Computed values

formula, space group, case, method, result
rhombohedral C2 Sc3, "R-3m, no. 166", at p = 10 GPa, PBEsol, calculated band gap E_g 0.00 eV
rhombohedral Cs2 O8 Sr1 Te2, "R-3m, no. 166", -, r2SCAN, average volume per atom 19.5 Å³ per atom